First-principles data

Task: estimate the DFT-PBEsol result for LiAgF in P2/m (SL with (m, n) = (1, 1)).
Answer: average bond length from Ag to its 3 closest atoms 2.751 Å and average bond length from Li to its 3 closest atoms 1.819 Å